Simulation summary

harmonic transition-state theory on RPBE//rev-vdW-DF2 run on the reaction (CH3)3CNH2* → CH3C(CH2)(CH3)NH2* + H* on Ru(0001) precovered with 2.9 tmm per nm², 1.02 nm² cell, tmm: trimethylenemethane (remark: may be too fast, as any rise to the separated fragments isn't counted; the reactant is unbound in this method, so this means little) finished: base-10 logarithm of the forward reaction rate constant in s⁻¹ at 200 °C = -18.5, base-10 logarithm of the forward reaction rate constant in s⁻¹ at 300 °C = -13.5, base-10 logarithm of the forward reaction rate constant in s⁻¹ at 400 °C = -10.0
LDA on r²SCAN+rVV10 geometries run on the 180° domain wall on (010) in polar orthorhombic (Pca21) HfO2, with the tetragonal pattern kept and the polar layers in register, strained across the polar axis by 0% along a and +1.5% along b (remark: not checked against measurements) finished: wall energy = 402 mJ/m²
r²SCAN+rVV10 run on shorted capacitor of polar (Pca21) ZrO2 (001) on Ti-ended TiN(111) and under Mo(110), 8 cation planes thick, rock-salt TiN and bcc Mo strained to fit the film, abrupt single-domain model, polarization counted from cubic fluorite, polarized toward the top interface (remark: the same calculation in HSE06 missed its lab check) finished: Schottky barrier for electrons ΦBn (P away from the contact) = 0.88 eV, electron Schottky barrier height with polarization pointing toward the interface = 1.51 eV, hole Schottky barrier height with polarization pointing away from the interface = 3.54 eV, hole injection barrier at the electrode to which the polarization points = 2.91 eV
RPBE//r²SCAN+rVV10 run on bare α-Al2O3(1-102), etch step (*Cl)2(*O)2AlCl → the surface without it + AlCl3(g) (AlCl3 leaving; once the site has reacted with 3 HCl), 1.22 nm² cell (remark: not checked against measurements; a lower path may exist; the products lie above the transition state; the saddle covers only part of the step) finished: activation energy = 0.03 eV
RPBE ΔSCF on r²SCAN+rVV10 geometries run on bare Al(111), Co atom (in C12H10Co2O6; bonded to 5 C and Co, and to Al of the surface; one of 2 alike) of reacted dicobalt hexacarbonyl tert-butylacetylene (rearranged), coverage 0.91 per nm² (remark: its lab check passed, but had no case like this; its calibration, in a metal, may not carry over; other products may be lower; less sure for a transition metal in a compound) finished: Co 2p3/2 binding energy (referenced to the Fermi level, calibrated to one measured line) = 780.11 eV
HSE06 on r²SCAN geometries run on SiC (F-43m), interstitial Si at the C core of the Lomer edge dislocation, Burgers vector 1/2⟨110⟩, line along ⟨110⟩, glide plane (001), core structure: 5/7 ring, one defect per 12.3 Å of line (remark: the same calculation in r2SCAN missed its lab check in Si; may be much too strong, as the cell's other dislocations add to the shear; an electronic state is unsure; the crystal between the cell's cores is strongly sheared) finished: binding energy to the dislocation (positive = attractive) for a mid-gap Fermi level, charge state 0 at the core and +3 in the bulk = 3.53 eV, Eb to the dislocation (q = +2, Eb > 0 attractive) = 4.00 eV, Eb to the dislocation (q = 0, Eb > 0 attractive) = 5.63 eV
rev-vdW-DF2 run on (0001) face of beta-Si₃N₄ carrying 6.0 NH₂ sites and 6.0 NH sites per nm², band of the symmetric C-H stretch of CH3 bonded to N (3 modes per cell) at the reacting site before the step N-Hf(NH2)(NMe2)2* + NH3 → N-Hf(NH2)2(NMe2)* + HNMe2 (earlier: Hf(NMe2)4 binds at N-H and loses NMe2 as HNMe2, then NH3 replaces the grafted group's NMe2 with NH2, releasing HNMe2), 1.5 nm² cell (remark: not checked against measurements) finished: infrared intensity per cell for polarization perpendicular to the surface = 73 km/mol
r2SCAN meta-GGA run on an extra Nb atom in amorphous W50Si20N30, relaxed from the largest voids, mean over sites (remark: this method missed its lab check; a learned potential made the glass; an estimate, as the glass settled further at some sites; single hops understate the barrier to diffusion) finished: saddle-point solution energy of the lowest-barrier hop vs. bulk Nb = 1.48 eV
r²SCAN+rVV10 on rev-vdW-DF2 geometries run on bare (110) surface of NiAl, ordered monolayer of the carboxylic acid C5H10O2 (R-COOH → RCOO* + ½ H2, R = butyl), 3.46 molecules per nm², 2 per cell (remark: not checked against measurements) finished: grafting energy per molecule from the vapour onto the ungrafted surface (favourable when negative) = -1.74 eV, bare-substrate work function = 4.86 eV
HSE06 on r²SCAN geometries run on amorphous Ga-Zn oxide (Ga:Zn = 1:2), O atom (bonded to 2 Ga and 1 Zn; 3.83 Å from the defect) at interstitial H (charge +1; as a hydroxyl; nearest metals Ga at 2.4 Å, Zn at 2.5 Å, Zn at 2.5 Å, Zn at 2.7 Å and Zn at 2.7 Å) (remark: such values missed their lab check; a learned potential made the glass; includes a lasting rearrangement of the glass) finished: oxygen-17 quadrupolar coupling C_Q = 5.02 MHz
r²SCAN+rVV10 run on antipolar o-HfO₂ (Pbca) with Sn substituted at 6.25% of the cation sites, clamped to the polar phase's (111) plane at 0% biaxial strain, in its own lowest orientation, one quasi-random Hf30Sn2O64 cell finished: unit-cell volume per cation site = 32.97 Å^3, half the trace of the in-plane stress tensor (tensile positive) = 1.2 GPa
r²SCAN+rVV10//rev-vdW-DF2 run on solid BiNi(thd)2(hfac)3, molecular crystal, space group P-1, 2 formula units per primitive cell, an ordered model of a disordered crystal (remark: the same calculation in rev-vdW-DF2 missed its lab check on differences between like compounds) finished: static-lattice sublimation energy = 220.2 kJ mol⁻¹, estimated sublimation enthalpy ΔH_sub at 298 K (static ΔE_sub − 2RT) = 215.2 kJ mol⁻¹
rev-vdW-DF2 run on F on Se's site in free-standing monolayer SnSe (puckered) (remark: its spin or shape changed in this method; such values missed their lab check) finished: (+/−) level relative to the valence band maximum = 0.75 eV, (+/−) level's depth below the conduction band minimum = 0.26 eV, vacuum-referenced (+1/-1) charge transition level = -3.78 eV
RPBE//rev-vdW-DF2 run on reaction Ir(C2H4)2(acac)(g) + 7 H2O(g) → Ir(s) + 9 CO(g) + 29/2 H2(g), acac: acetylacetonate (remark: this method missed its lab check, putting depositions too far uphill) finished: reaction energy (electronic) = 12.79 eV, Gibbs reaction energy at 200 °C, all gases at 1 bar each = -0.17 eV, Gibbs reaction energy at 300 °C, all gases at 1 bar each = -2.21 eV, Gibbs reaction energy at 400 °C, all gases at 1 bar each = -4.27 eV
rev-vdW-DF2 run on Ni_6/TiO₂(110) (rutile, clean surface), lowest form found, unreacted with the surface (remark: the same calculation in r2SCAN+rVV10 missed its lab check; depends on the slab's thickness) finished: binding energy per atom relative to isolated adatoms (positive = bound) = 0.71 eV, E_f/atom, referenced to the bulk metal = 1.42 eV, E_frag (4 + 2 atoms, fragments adsorbed) = 1.95 eV, E_frag (3 + 3 atoms, fragments adsorbed) = 2.07 eV
RPBE-D3(0) on r²SCAN+rVV10 geometries run on single H atom on a freestanding h-BN monolayer with one B vacancy, at the transition state for passing through (remark: the top is no saddle, but the path's highest minimum) finished: largest absolute site moment pointing against the main moment, in its PAW sphere = 0.53 Bohr magnetons, largest magnitude among the atomic moments, PAW sphere = 0.53 Bohr magnetons